Computed values

crystal; space group; system; theory; result
TaV₂AuN; No. 123; -; r2SCAN+SOC; orbital magnetic moment of vanadium with spins along [1 1̄ 0] -0.039 μB
BaSiB2Se6; P1; neutral Si vacancy, Si-rich; r²SCAN; formation energy of the unrelaxed defect 4.78 eV
Sr₂Pt₃AuZn₄; No. 115; -; r²SCAN; "electric field gradient (EFG) V_zz at gold nuclei 24.8 ×10²¹ V/m²; Au-site field-gradient asymmetry parameter 0.00"
MgZr₂Ir₅B₂; No. 127; -; r²SCAN; "electric field gradient (EFG) V_zz at boron nuclei -0.27 ×10²¹ V/m²; magnitude of the B quadrupole coupling constant 0.265 MHz"